Calculated properties

According to r2SCAN, VNi3Ga2 in P4/mmm has a colour CIELAB (L*) of 76, a colour CIELAB (a*) of -2, a colour CIELAB (b*) of 2 and a colour CIELAB (C*) of 3.